Formula, Space group, Theory, Result
monoclinic In2STeSe, Cc, r2SCAN, formation energy -0.61 eV per atom
orthorhombic Cd2Gd2NiPtGe4, C222, PBEsol+U, magnetization M 1.42 μB/atom